Simulation summary

Task: estimate the DFT (r2SCAN) result for monoclinic InCaF₅ (space group C2/c, #15).
Answer: max. polar LO freq. 627 cm-1

Q: What does DFT (r2SCAN) give for perovskite HfCaS₃ (T/K = 300)?
A: The force from third-order IFCs as % of that from second-order IFCs at classical thermal displacements is 18, the four-phonon share of heat-carrying phonon scattering in per cent is 11 and the tunnelling contribution as a percentage of thermal conductivity is 11.